DFT results

Calculations on MgHgO2 (R-3m) with QSGW with the vertex yield a vertex-corrected QSGW band gap of 4.51 eV and a smallest direct gap in vertex-corrected quasiparticle self-consistent GW of 4.98 eV. Calculations on SrGe6N8 (Imm2) with DD-r²SCANH with spin-orbit coupling yield a lowest direct band-to-band transition energy minus band gap in DD-r2SCANH of 0.37 eV. Calculations on Mg(OH)F (Pnma) with r²SCAN yield an aa component of the lattice thermal conductivity tensor at 300 K (BTE with r2SCAN force constants) of 8.57 W/m·K, a r2SCAN lattice thermal conductivity κL in the b direction at 300 K from the phonon Boltzmann equation of 14.85 W/m·K, a κL,c(300 K) from DFT (r2SCAN) + phonon BTE of 6.75 W/m·K, a r2SCAN BTE mean free path Λ50 at 50% thermal conductivity accumulation at 300 K of 17.6 nm, a κL (avg., isotopically pure, 300 K, r2SCAN-BTE) of 10.14 W/m·K and a four-phonon scattering rate of heat-carrying phonons normalized to their total rate at 300 K (Boltzmann equation, r2SCAN functional) of 20.9 %. With r²SCAN+rVV10, we obtain for La3CuN3 (P4/mmm) a magnetic moment of 0.0 Bohr magnetons per atom. With r²SCAN with the coupling to phonons, we obtain for ScGa2S4 (R-3m) a r2SCAN Sommerfeld coefficient of 11.33 mJ/(mol K²). Calculations on TiSnO4 (Cmm2) with PBEsol yield a rigidity modulus of 93 GPa and an E of 238 GPa. With r²SCAN+rVV10, we obtain for NbMo5(130) surface (Cmmm) a surface formation energy of 3.5 J m-2. With r²SCAN+rVV10, we obtain for Cs2Sn2O3 (Pnma) a density ρ of 4.99 g/cc, a formation energy with respect to competing phases of -51 meV atom⁻¹ and a cohesive energy per atom of 4.06 eV per atom. Experimentally, Cs2Sn2O3 (Pnma) has a density of 4.84 g/cm³ (orthorhombic).